Computed values

With ωB97M-V/SMD//B3LYP-D4 with no outer waters, we obtain for aqueous-phase [Sr(H3SiO4)(OH)(H2O)6] (distorted dodecahedral, singlet, ligand bound by 1 OH, protonated at O ×2 and coordinated O; ligand, in any protonation state: silicate) a Wiberg bond order from Sr to the ligand's OH of 0.04, a Wiberg bond order from Sr to hydroxide of 0.06 and a highest Wiberg bond order from Sr to water of 0.06.